DFT results

Compound, System, Method, Remark, Result
reaction N2H4* → 2 NH2* on Ru(10-15) precovered with 2.4 Me-amd per nm², "1.69 nm² cell, Me-amd: N,N'-dimethylacetamidinate", r2SCAN+rVV10//rev-vdW-DF2, the same calculation in rev-vdW-DF2 missed its lab check on clean surfaces' barriers, activation barrier from the adsorbed reactant 0.43 eV; reverse activation barrier from the separately adsorbed products 2.65 eV
α-quartz silica, "Cu–Ga defect pair (Cu(i)–Ga(Si)), charge -1, spin 1/2, about C1 symmetry, nucleus: Ga with 4 O at 1.77 to 1.85 Å, part of the defect, 2.82 Å from the atom with the most spin", DD-PBE0 on HSE06 geometries, this charge is never the stable one, quadrupole coupling eQVzz/h of ⁶⁹Ga 26.8 MHz; net spin on the atom (in its Voronoi cell) 0.001 electrons
"SiGe oxide etching by acid hydrolysis with H3O⁺(aq) (cluster Ge(OH)3-OSiH3, Ge-O bond broken)", "2 further explicit waters, etchant at 1 mol/L, associative path", r2SCAN-D4/SMD//B3LYP-D4, "this method missed its lab check; the change with temperature is unreliable; probably too high, as the hydronium must stay beside the bond", "log10 of the Eyring rate per bond in s⁻¹ (80 °C, 1 mol/L of etchant) 3.8; log10 of the Eyring rate per bond in s⁻¹ (160 °C, 1 mol/L of etchant) 3.7"
bare (001) surface of monoclinic HfO2, "Ge atom (in GeH3; bonded to 3 H, and to O of the surface) of reacted GeH4 (split into GeH3 (on O) and H (on Hf)), coverage 0.95 per nm²", r2SCAN ΔSCF on r2SCAN+rVV10 geometries, "not checked against measurements; the surface is metastable, as it has a lower form; a 3p hole stands in for the 3d one; other products may be lower", core-level Ge 3d5/2 binding-energy shift (relative to Ge bonded to 4 H in gaseous GeH4) -0.23 eV; initial-state part of the Ge 3d5/2 shift (relative to Ge bonded to 4 H in gaseous GeH4) 1.27 eV; final-state (screening) part of the Ge 3d5/2 shift (relative to Ge bonded to 4 H in gaseous GeH4) -1.50 eV